r2SCAN predicts that the (10-10) surface of Au5Cu (P-62m) (12.7 Å film) has a specific surface energy of 1.07 J m-2.

HSE06 gives the tetragonal MoIr (101) surface (#123) (8.9 Å thick) (remark: doubtful: it includes the strain energy of another functional's geometry) a specific surface energy of 2.86 J m-2.